DFT results

(11-20) MgZr<sub>2</sub>N surface in R3m, rhombohedral, 9.8 Å thick film; HSE06 hybrid DFT; work function 3.10 eV
BaAu<sub>3</sub>Ge in C2/m, monoclinic, Sb-on-Ge substitution, 1 in every 6 substituted; r2SCAN meta-GGA; energy of substitution 0.12 eV